Relaxed structures from a DFT study of W on Ga's site near the interface of amorphous HfO2 on amorphous InGa3Zn2O8

They can include metastable forms and reference structures, such as a clean host or a free molecule. Learned potentials proposed many of the starting structures, and made any amorphous part.

A periodic cell (Ga29Hf40In10O160WZn20, charge +2, net moment 1 μB), relaxed in HSE06:
260
Lattice="11 0 0 0 11 0 0 0 25.96" pbc="T T T"
O 6.339 8.275 0.022
Ga 0.911 4.894 0.11
O 0.813 1.327 0.508
O 4.561 0.028 0.609
O 4.46 5.8 0.61
O 0.711 7.895 0.62
Zn 4.723 1.987 0.834
O 3.607 8.396 0.893
W 1.886 9.379 0.908
O 10.22 5.907 0.992
In 9.842 2.403 1.179
O 7.407 10.117 1.357
Zn 7.257 1.036 1.661
O 1.828 5.478 1.667
O 7.114 5.73 1.793
Zn 6.936 7.803 1.819
In 9.395 9.86 1.908
O 0.423 10.172 1.902
O 3.22 2.144 2.145
Ga 4.583 9.856 2.054
Ga 1.557 1.277 2.236
Ga 0.519 6.724 2.217
O 6.046 2.403 2.341
In 3.589 6.677 2.346
O 8.855 7.843 2.389
O 2.751 10.309 2.443
O 0.582 2.959 2.518
O 8.876 3.722 2.542
Ga 8.897 5.604 2.518
O 9.205 0.928 2.63
Zn 2.583 3.889 2.686
Zn 6.026 4.346 2.73
O 1.712 7.999 2.876
O 5.157 8.119 2.924
O 5.438 10.909 3.327
O 4.244 4.884 3.403
Zn 4.569 1.656 3.554
O 10.611 5.825 3.562
Ga 1.161 9.631 3.736
Ga 0.15 4.088 3.934
Zn 8.097 2.776 4.016
O 1.171 0.656 4.057
O 10.202 9.616 4.133
O 8.198 6.018 4.299
In 10.087 0.733 4.607
O 1.877 4.256 4.585
In 8.987 7.916 4.561
Ga 6.691 10.647 4.593
Ga 5.429 7.902 4.75
O 6.565 3.664 4.836
O 3.379 6.898 4.822
O 7.081 8.887 4.754
O 8.007 0.961 5.05
O 10.094 2.999 5.035
O 3.772 2.032 5.215
Ga 3.431 5.069 5.17
O 1.625 9.277 5.503
Ga 7.201 5.21 5.564
O 5.864 6.434 5.71
In 2.024 1.254 5.962
O 5.888 0.227 6.124
Ga 2.744 8 6.123
Zn 5.1 2.961 6.216
O 4.543 8.684 6.328
O 9.769 7.843 6.468
O 10.851 0.309 6.569
Zn 0.034 9.283 6.691
Ga 10.446 3.357 6.84
O 4.093 4.569 6.825
Ga 7.455 1.045 6.906
O 1.103 2.638 7.22
O 7.951 5.149 7.245
Ga 4.739 10.328 7.204
O 10.536 5.098 7.331
Zn 5.678 7.196 7.438
O 3.022 10.985 7.353
O 9.121 2.271 7.62
O 6.366 2.384 7.556
Ga 9.125 6.586 7.647
O 2.013 7.451 7.7
O 8.352 10.696 7.823
Ga 9.966 0.563 8.246
O 7.43 7.613 8.212
Zn 0.909 5.898 8.307
In 7.727 3.615 8.714
O 0.374 9.819 8.658
O 5.812 10.367 8.665
Ga 4.194 4.694 8.785
O 4.543 6.674 8.893
Ga 7.472 9.36 8.89
Ga 2.181 10.348 8.885
Zn 1.769 2.658 8.973
O 3.765 2.892 9.102
Zn 5.446 1.655 9.208
O 10.207 6.881 9.226
Ga 2.853 7.409 9.439
O 6.011 4.644 9.534
O 3.467 9.2 9.517
O 2.381 5.475 9.58
O 1.916 0.793 9.926
Ga 10.73 8.686 10.038
O 9.908 0.971 10.057
O 7.181 2.057 10.091
O 8.957 9.289 10.149
In 6.308 6.617 10.239
O 8.874 4.156 10.456
O 6.434 8.794 10.489
O 1.359 7.846 10.59
Ga 4.891 9.91 10.632
O 4.782 0.731 10.728
O 1.145 3.148 10.725
Ga 9.559 5.865 10.705
Ga 8.308 0.935 11.024
Zn 0.498 0.438 11.155
In 3.263 2.002 11.199
O 8.142 6.839 11.184
Ga 1.85 4.807 11.394
Zn 7.265 3.474 11.596
O 3.541 4.02 11.658
O 10.99 5.309 11.681
Ga 7.953 8.797 11.699
O 5.049 6.672 11.879
O 0.1 9.592 11.852
In 10.303 3.137 12.043
O 7.688 10.679 12.205
O 4.532 9.396 12.342
O 8.369 2.096 12.506
Ga 4.706 5.052 12.539
Ga 1.144 8.027 12.494
O 10.981 1.284 12.819
O 2.112 6.31 12.812
O 2.781 0.927 12.895
O 6.223 4.135 12.971
Zn 5.679 8.076 13.172
O 1.274 3.695 13.323
O 10.592 7.389 13.378
O 7.588 8.233 13.376
Zn 10.381 10.406 13.471
Zn 3.455 10.214 13.597
O 9.709 4.203 13.801
Hf 0.263 5.512 13.864
O 2.114 8.612 14.043
Hf 7.422 0.797 14.097
Hf 1.561 1.915 14.111
O 4.292 5.233 14.378
Zn 8.916 7.431 14.519
O 5.742 2.028 14.703
Hf 3.184 6.924 14.705
O 8.932 10.678 14.74
Hf 5.746 4.018 15.036
O 4.918 7.942 14.953
O 0.536 10.801 15.053
O 8.482 2.131 15.345
O 6.122 10.616 15.261
O 1.665 5.676 15.364
O 3.039 2.441 15.473
O 3.299 10.583 15.498
O 7.335 5.058 15.591
O 10.082 5.951 15.601
O 0.41 2.187 15.772
Hf 9.138 4.089 15.8
Hf 9.945 0.847 16.12
Hf 4.595 0.989 16.088
O 7.953 7.884 16.145
Hf 1.582 9.468 16.142
Hf 6.17 8.852 16.404
O 2.713 7.688 16.59
O -0.001 8.117 16.693
O 5.415 3.96 17.02
O 10.956 4.123 17.048
Hf 1.838 3.01 17.131
Hf 0.676 6.209 17.065
O 5.486 7.179 17.539
O 10.102 10.386 17.516
O 5.931 1.208 17.597
O 8.453 4.265 17.714
Hf 9.135 8.5 17.714
Hf 6.859 5.616 17.791
O 9.525 1.817 17.91
O 3.492 1.882 17.86
O 4.938 9.698 17.915
O 7.48 9.695 17.876
O 2.133 10.137 17.879
O 2.174 4.835 18.009
Hf 3.699 8.062 18.415
O 1.063 1.853 18.581
O 8.254 6.846 18.664
Hf 5.27 2.854 18.773
Hf 10.072 3.632 18.892
O 10.771 5.753 18.912
O 1.663 7.507 18.96
Hf 6.356 10.92 19.161
Hf 10.008 0.391 19.285
Hf 2.624 0.542 19.293
O 6.076 4.766 19.411
O 10.138 8.444 19.523
O 3.833 6.452 19.666
O 6.887 2.106 19.785
Hf 1.77 5.616 19.907
O 4.591 0.951 19.973
O 3.222 9.4 20.074
O 8.275 10.799 20.103
O 8.868 4.524 20.25
O 0.752 10.795 20.161
O 4.154 3.46 20.388
O 0.713 3.904 20.377
Hf 9.458 6.508 20.412
Hf 0.984 8.774 20.447
O 9.853 2.064 20.481
O 6.072 9.72 20.892
O 2.337 1.599 21.177
Hf 7.61 3.265 21.245
Hf 4.725 5.332 21.161
O 0.402 6.834 21.247
O 8.03 7.675 21.307
Hf 0.541 2.302 21.556
O 2.634 5.627 21.738
Hf 4.323 9.047 21.842
Hf 7.981 9.614 21.77
Hf 4.227 2.016 21.916
O 10.12 9.564 21.869
O 6.627 4.906 21.951
O 5.257 7.184 22.033
O 2.24 8.492 22.159
O 6.238 2.167 22.486
O 9.144 5.706 22.461
O 4.249 10.987 22.498
O 8.714 2.825 22.922
O 4.207 3.941 22.859
Hf 7.247 6.631 22.928
Hf 1.6 6.809 23.039
O 0.456 3.43 23.189
O 0.441 0.86 23.363
O 7.168 8.66 23.499
O 8.525 10.788 23.493
Hf 10.452 10.167 23.67
Hf 9.645 4.399 23.891
O 0.196 8.259 23.908
O 4.27 8.975 24.005
O 3.154 1.664 24.128
Hf 7.203 2.182 24.341
O 3.103 6.371 24.323
O 5.809 5.909 24.424
O 0.294 5.814 24.506
Hf 4.102 10.91 24.531
O 6.129 0.33 24.596
Hf 1.285 2.188 24.719
Hf 4.162 4.48 24.737
O 8.469 6.477 24.74
O 8.033 3.918 25.041
Hf 4.652 7.417 25.249
Hf 7.415 9.882 25.155
O 5.481 3.022 25.347
O 2.11 10.166 25.307
O 2.352 3.85 25.449
Hf 10.13 7.379 25.367
O 9.447 9.363 25.539
O 10.703 3.507 25.604
O 8.292 1.355 25.93
Zn 7.118 5.391 25.859

A periodic cell (Ga29Hf40In10O160WZn20, charge +1), relaxed in HSE06:
260
Lattice="11 0 0 0 11 0 0 0 25.96" pbc="T T T"
Ga 0.94 4.871 0.164
O 0.655 1.334 0.418
O 3.337 7.967 0.53
O 4.644 5.601 0.625
O 4.61 10.962 0.68
W 2.011 9.167 0.811
O 10.463 5.96 0.929
Zn 4.864 1.891 1.025
O 0.222 8.383 1.045
In 9.761 2.458 1.114
O 7.753 9.925 1.286
Zn 7.331 0.818 1.702
O 1.902 5.518 1.678
O 7.207 5.831 1.739
Zn 7.021 7.963 1.794
In 9.734 9.781 1.99
Zn 5.784 4.507 2.074
O 1.078 10.422 2.088
Ga 1.435 1.325 2.158
O 3.217 1.988 2.206
O 6.324 2.617 2.164
Ga 4.433 9.915 2.225
In 3.647 6.62 2.299
Ga 0.595 6.782 2.302
O 0.643 3.036 2.417
O 9.342 0.907 2.51
O 8.895 7.729 2.476
O 9.018 3.809 2.608
Zn 2.642 3.806 2.746
Ga 8.883 5.707 2.659
O 1.959 8.049 2.741
O 5.137 8.127 2.804
O 5.822 0.117 3.027
O 4.276 4.871 3.368
O 10.667 5.865 3.576
Zn 7.655 2.886 3.663
Zn 4.189 1.152 3.804
Ga 1.697 9.806 3.817
O 3.502 10.263 3.805
Ga 0.133 4.089 3.881
O 10.052 9.704 4.093
O 1.189 0.769 4.162
O 8.266 6.013 4.439
Ga 6.734 10.676 4.528
In 10.073 0.809 4.567
O 1.885 4.295 4.559
In 8.901 8.003 4.612
Ga 5.292 7.907 4.698
O 6.951 8.892 4.715
O 3.394 6.91 4.821
O 8.004 0.996 4.99
O 10.244 2.982 5.051
O 6.616 3.575 5.095
Ga 3.454 5.065 5.155
O 3.677 2.138 5.299
O 1.456 9.096 5.489
Ga 7.165 5.205 5.603
O 5.839 6.459 5.666
O 5.811 0.285 5.994
In 1.916 1.401 6.049
Ga 2.699 7.971 6.148
Zn 5.086 2.99 6.227
O 4.484 8.678 6.352
O 9.643 7.947 6.53
O 10.808 0.366 6.604
Zn 10.948 9.356 6.689
Ga 7.41 1.134 6.798
Ga 10.393 3.438 6.822
O 4.069 4.607 6.848
Ga 4.682 10.377 7.097
O 1.027 2.743 7.333
O 7.862 5.218 7.33
O 10.468 5.179 7.314
O 2.947 10.988 7.313
Zn 5.614 7.218 7.397
O 6.3 2.356 7.606
O 9.059 2.352 7.595
Ga 9.067 6.628 7.664
O 1.994 7.415 7.726
O 8.268 10.786 7.798
Ga 9.878 0.663 8.219
O 7.338 7.664 8.238
Zn 0.867 5.898 8.317
O 5.727 10.415 8.589
In 7.658 3.63 8.72
O 0.37 9.806 8.662
Ga 4.171 4.691 8.799
O 4.509 6.676 8.894
Ga 7.399 9.433 8.852
Ga 2.153 10.358 8.869
Zn 1.74 2.689 9.044
O 3.739 2.888 9.138
Zn 5.449 1.545 9.195
O 10.162 6.906 9.245
Ga 2.819 7.406 9.452
O 3.417 9.203 9.544
O 5.969 4.65 9.595
O 2.341 5.468 9.606
O 1.923 0.796 9.945
O 9.889 1.01 10.044
Ga 10.69 8.7 10.018
O 7.155 2.062 10.109
O 8.911 9.34 10.117
In 6.29 6.664 10.184
O 8.844 4.172 10.466
O 6.388 8.861 10.476
O 1.318 7.84 10.601
Ga 9.523 5.881 10.714
Ga 4.816 9.897 10.659
O 4.798 0.714 10.775
O 1.109 3.153 10.788
Ga 8.294 0.947 11.02
Zn 0.476 0.455 11.139
In 3.29 2.009 11.198
O 8.109 6.876 11.172
Ga 1.828 4.821 11.416
Zn 7.236 3.481 11.584
O 3.518 4.026 11.692
O 10.956 5.329 11.699
Ga 7.918 8.829 11.667
O 0.066 9.608 11.842
O 5.058 6.682 11.861
In 10.273 3.149 12.043
O 7.677 10.701 12.21
O 4.463 9.364 12.361
O 8.363 2.107 12.51
Ga 4.718 5.063 12.516
Ga 1.119 8.044 12.487
O 10.988 1.296 12.829
O 2.088 6.327 12.815
O 2.803 0.958 12.914
O 6.215 4.13 12.981
Zn 5.664 8.074 13.163
O 1.266 3.732 13.355
O 10.573 7.413 13.399
O 7.566 8.268 13.354
Zn 10.37 10.416 13.462
Zn 3.425 10.228 13.614
O 9.695 4.21 13.807
Hf 0.241 5.53 13.873
O 2.092 8.618 14.049
Hf 7.419 0.805 14.086
Hf 1.569 1.953 14.099
O 4.285 5.247 14.361
Zn 8.906 7.488 14.489
O 5.739 2.026 14.701
Hf 3.174 6.93 14.691
O 8.914 10.671 14.734
Hf 5.717 4.016 15.033
O 4.915 7.943 14.951
O 0.505 10.755 15.057
O 8.494 2.127 15.337
O 6.112 10.615 15.256
O 1.663 5.688 15.359
O 3.052 2.455 15.486
O 3.282 10.59 15.515
O 7.313 5.048 15.598
O 10.081 5.941 15.621
O 0.444 2.138 15.783
Hf 9.124 4.089 15.797
Hf 9.945 0.828 16.106
Hf 4.6 0.981 16.09
O 7.96 7.888 16.124
Hf 1.572 9.451 16.146
Hf 6.169 8.849 16.391
O 2.722 7.681 16.587
O 0.005 8.095 16.701
O 5.404 3.933 17.02
O 10.965 4.093 17.038
Hf 1.843 2.968 17.146
Hf 0.683 6.188 17.064
O 5.496 7.172 17.532
O 10.101 10.368 17.507
O 5.945 1.192 17.592
O 8.451 4.246 17.712
Hf 9.139 8.477 17.707
Hf 6.859 5.601 17.782
O 3.495 1.846 17.874
O 9.533 1.806 17.894
O 4.941 9.693 17.9
O 7.484 9.675 17.872
O 2.118 10.102 17.896
O 2.191 4.802 18.003
Hf 3.711 8.052 18.409
O 1.052 1.79 18.594
O 8.271 6.82 18.638
Hf 5.286 2.83 18.776
Hf 10.076 3.615 18.883
O 10.789 5.72 18.909
O 1.683 7.473 18.958
Hf 6.389 10.91 19.159
Hf 10.055 0.391 19.259
Hf 2.655 0.493 19.309
O 6.072 4.751 19.394
O 10.163 8.396 19.505
O 3.865 6.455 19.681
O 6.917 2.075 19.772
Hf 1.799 5.582 19.9
O 4.625 0.922 19.973
O 3.249 9.405 20.062
O 8.332 10.765 20.091
O 8.877 4.503 20.239
O 0.757 10.767 20.202
O 4.179 3.432 20.393
O 0.733 3.87 20.355
Hf 9.489 6.481 20.4
Hf 0.994 8.734 20.449
O 9.853 2.051 20.478
O 6.103 9.691 20.875
O 2.373 1.574 21.159
Hf 4.762 5.298 21.158
Hf 7.655 3.21 21.251
O 0.445 6.787 21.252
O 8.022 7.622 21.255
Hf 0.569 2.26 21.532
O 2.674 5.55 21.72
Hf 8.016 9.568 21.744
Hf 4.351 9.035 21.837
Hf 4.256 1.988 21.931
O 6.674 4.874 21.917
O 10.171 9.379 21.882
O 5.261 7.15 22.098
O 2.305 8.425 22.11
O 9.193 5.694 22.437
O 6.275 2.126 22.477
O 4.271 10.96 22.509
O 8.748 2.815 22.931
O 4.274 3.903 22.859
Hf 7.314 6.591 22.898
Hf 1.686 6.748 23.033
O 0.49 3.401 23.16
O 0.476 0.833 23.311
O 8.565 10.762 23.391
O 7.189 8.612 23.47
Hf 10.509 10.119 23.629
Hf 9.705 4.381 23.874
O 0.466 8.288 24.021
O 4.269 8.965 23.996
O 3.193 1.665 24.096
O 3.202 6.236 24.289
Hf 7.211 2.168 24.365
O 5.931 5.82 24.396
O 0.381 5.806 24.464
O 6.166 0.284 24.598
Hf 4.156 10.918 24.561
Hf 1.292 2.163 24.695
O 8.596 6.514 24.712
Hf 4.194 4.36 24.763
O 8.094 3.908 25.052
Hf 4.775 7.346 25.067
Hf 7.5 9.847 25.125
O 9.5 9.32 25.309
O 5.493 2.905 25.37
Hf 10.26 7.378 25.364
O 2.218 10.312 25.435
O 2.368 3.798 25.485
O 10.716 3.534 25.567
Zn 7.292 5.46 25.834
O 8.268 1.299 25.898
O 6.298 8.308 25.947

A periodic cell (Ga29Hf40In10O160WZn20, charge +1), relaxed in HSE06:
260
Lattice="11 0 0 0 11 0 0 0 25.96" pbc="T T T"
O 6.268 8.299 0.009
Ga 0.917 4.859 0.196
O 0.651 1.373 0.451
O 3.279 7.951 0.469
O 4.633 5.593 0.629
O 3.988 10.827 0.712
W 2.17 9.348 0.83
O 0.461 8.319 0.923
Zn 4.752 1.825 1.015
O 10.403 5.941 0.967
In 9.762 2.457 1.113
O 7.678 9.959 1.315
Zn 7.319 0.853 1.677
O 1.896 5.553 1.669
O 7.21 5.845 1.734
Zn 7.009 7.975 1.814
In 9.74 9.785 1.835
Zn 5.776 4.497 2.041
O 6.284 2.566 2.139
O 1.218 10.487 2.053
Ga 1.435 1.399 2.193
O 3.216 2.037 2.246
In 3.638 6.646 2.289
Ga 0.631 6.858 2.274
O 0.649 3.115 2.416
O 8.948 7.783 2.374
Ga 4.3 9.83 2.376
O 9.382 0.864 2.471
O 8.983 3.797 2.563
Ga 8.938 5.704 2.563
Zn 2.654 3.863 2.754
O 1.99 8.098 2.802
O 5.143 8.097 2.844
O 5.705 0.078 2.964
O 4.292 4.894 3.365
Zn 7.627 2.912 3.623
O 10.691 5.921 3.559
Zn 4.131 1.138 3.841
Ga 0.166 4.151 3.906
O 10.31 9.656 3.927
Ga 1.572 9.771 3.86
O 3.413 10.276 3.948
O 1.168 0.821 4.149
O 8.282 6.046 4.35
Ga 6.708 10.656 4.437
In 10.081 0.806 4.53
In 9.021 8.003 4.52
O 1.905 4.331 4.579
O 7.026 8.886 4.627
Ga 5.35 7.878 4.718
O 3.434 6.916 4.849
O 8.009 0.947 4.925
O 10.246 3.016 5.027
O 6.642 3.586 5.081
Ga 3.483 5.081 5.168
O 3.673 2.157 5.33
Ga 7.236 5.216 5.556
O 1.466 9.104 5.572
O 5.895 6.444 5.683
O 5.817 0.262 5.928
In 1.92 1.372 6.055
Zn 5.106 3.01 6.222
Ga 2.737 7.984 6.163
O 4.541 8.664 6.362
O 9.647 7.959 6.481
O 10.794 0.347 6.572
Ga 7.402 1.093 6.744
Ga 10.412 3.452 6.804
Zn 10.966 9.335 6.757
O 4.097 4.618 6.86
Ga 4.703 10.375 7.071
O 1.018 2.708 7.341
O 7.916 5.208 7.291
O 10.515 5.197 7.28
O 2.975 10.985 7.325
Zn 5.642 7.192 7.412
O 6.321 2.33 7.573
O 9.074 2.362 7.563
Ga 9.091 6.639 7.637
O 2.036 7.415 7.743
O 8.284 10.782 7.769
Ga 9.876 0.695 8.19
O 7.371 7.657 8.234
Zn 0.899 5.902 8.311
O 5.76 10.428 8.553
In 7.674 3.62 8.688
O 0.406 9.806 8.677
Ga 4.19 4.688 8.808
Ga 7.417 9.433 8.838
O 4.535 6.671 8.913
Ga 2.19 10.355 8.884
Zn 1.759 2.688 9.043
O 3.76 2.883 9.14
Zn 5.471 1.524 9.174
O 10.182 6.914 9.223
Ga 2.842 7.402 9.469
O 6.001 4.646 9.58
O 2.36 5.464 9.614
O 3.446 9.198 9.568
O 1.948 0.796 9.954
O 9.897 1.012 10.022
Ga 10.708 8.706 10.026
O 7.17 2.061 10.088
O 8.926 9.345 10.107
In 6.314 6.66 10.193
O 8.855 4.175 10.443
O 6.404 8.865 10.464
O 1.333 7.839 10.61
Ga 9.541 5.881 10.691
Ga 4.836 9.89 10.685
O 4.824 0.706 10.768
O 1.111 3.155 10.78
Ga 8.305 0.95 11.009
Zn 0.48 0.463 11.126
In 3.317 2.003 11.198
O 8.134 6.881 11.166
Ga 1.836 4.813 11.421
Zn 7.24 3.484 11.561
O 3.531 4.022 11.689
O 10.963 5.336 11.695
Ga 7.935 8.834 11.661
O 0.076 9.612 11.84
O 5.082 6.681 11.869
In 10.277 3.154 12.037
O 7.691 10.704 12.204
O 4.498 9.368 12.388
O 8.371 2.112 12.496
Ga 4.727 5.062 12.519
Ga 1.132 8.047 12.493
O 10.999 1.298 12.821
O 2.101 6.327 12.82
O 2.82 0.963 12.919
O 6.222 4.119 12.973
Zn 5.688 8.066 13.184
O 1.279 3.738 13.345
O 7.588 8.27 13.349
O 10.589 7.421 13.408
Zn 10.382 10.425 13.461
Zn 3.44 10.231 13.626
O 9.707 4.207 13.807
Hf 0.246 5.534 13.871
Hf 7.425 0.803 14.086
Hf 1.575 1.959 14.094
O 2.106 8.62 14.052
O 4.294 5.244 14.363
Zn 8.919 7.497 14.502
O 5.744 2.02 14.701
Hf 3.181 6.927 14.696
O 8.924 10.676 14.733
Hf 5.726 4.011 15.031
O 4.922 7.939 14.963
O 0.511 10.755 15.063
O 8.497 2.127 15.337
O 6.125 10.614 15.268
O 1.664 5.685 15.36
O 3.052 2.454 15.488
O 3.295 10.588 15.525
O 7.316 5.05 15.594
O 10.081 5.944 15.618
O 0.441 2.144 15.774
Hf 9.126 4.091 15.796
Hf 9.948 0.829 16.113
Hf 4.606 0.986 16.098
O 7.963 7.896 16.134
Hf 1.576 9.449 16.148
Hf 6.171 8.85 16.41
O 2.718 7.674 16.591
O 0.004 8.097 16.712
O 5.411 3.917 17.017
O 10.96 4.092 17.041
Hf 1.839 2.969 17.146
Hf 0.68 6.187 17.066
O 5.49 7.164 17.536
O 10.096 10.367 17.516
O 5.945 1.183 17.608
O 8.446 4.246 17.71
Hf 9.138 8.476 17.725
Hf 6.851 5.597 17.787
O 9.525 1.802 17.904
O 3.495 1.851 17.878
O 4.945 9.681 17.924
O 7.485 9.671 17.896
O 2.132 10.099 17.892
O 2.183 4.806 18.005
Hf 3.701 8.047 18.415
O 1.05 1.787 18.584
O 8.258 6.818 18.654
Hf 5.282 2.823 18.784
Hf 10.064 3.612 18.886
O 10.772 5.725 18.906
O 1.669 7.478 18.968
Hf 6.385 10.903 19.186
Hf 10.046 0.385 19.273
Hf 2.647 0.493 19.309
O 6.05 4.754 19.392
O 10.148 8.403 19.535
O 3.851 6.453 19.687
O 6.903 2.07 19.802
Hf 1.786 5.585 19.903
O 4.614 0.911 19.98
O 3.237 9.392 20.07
O 8.327 10.769 20.121
O 8.858 4.489 20.244
O 0.759 10.757 20.187
O 0.717 3.874 20.348
O 4.175 3.419 20.402
Hf 9.476 6.469 20.406
O 9.848 2.05 20.487
Hf 0.987 8.734 20.47
O 6.111 9.693 20.907
O 2.354 1.579 21.156
Hf 4.754 5.286 21.16
Hf 7.656 3.193 21.281
O 0.426 6.778 21.257
O 8.045 7.638 21.288
Hf 0.556 2.275 21.546
O 2.658 5.539 21.722
Hf 4.354 9.011 21.823
Hf 8.039 9.578 21.786
Hf 4.235 1.981 21.944
O 6.668 4.855 21.922
O 10.179 9.456 21.927
O 5.278 7.135 22.073
O 2.291 8.405 22.126
O 9.176 5.672 22.443
O 6.262 2.078 22.523
O 4.226 10.94 22.495
O 4.28 3.903 22.863
Hf 7.3 6.587 22.902
O 8.731 2.798 22.963
Hf 1.657 6.729 23.04
O 0.482 3.431 23.167
O 0.42 0.876 23.299
O 7.179 8.608 23.498
O 8.551 10.733 23.487
Hf 10.547 10.131 23.709
Hf 9.677 4.376 23.89
O 3.162 1.694 24.032
O 0.362 8.236 23.97
O 4.272 8.93 23.961
O 3.188 6.214 24.281
Hf 7.158 2.167 24.414
O 5.909 5.818 24.392
O 0.376 5.801 24.517
Hf 3.986 10.869 24.52
Hf 1.272 2.162 24.697
O 8.583 6.521 24.716
O 6.03 0.262 24.831
Hf 4.163 4.357 24.766
O 8.035 3.911 25.052
Hf 4.75 7.34 25.069
Hf 7.455 9.849 25.155
O 2.02 10.284 25.158
O 5.433 2.884 25.418
Hf 10.253 7.373 25.395
O 2.349 3.784 25.509
O 9.526 9.366 25.474
O 10.69 3.534 25.567
Zn 7.264 5.488 25.829
O 8.271 1.305 25.895
